compound & symmetry & case & functional & electronic density of states near the Fermi level (within about 0.4 eV) [states/eV per atom] \\
\hline
Hf$_{3}$S$_{2}$SeTaTe$_{5}$ & No. 6 & biaxially strained by +3% in the (010) plane, cell otherwise fixed & MS-B86bl & 0.394 \\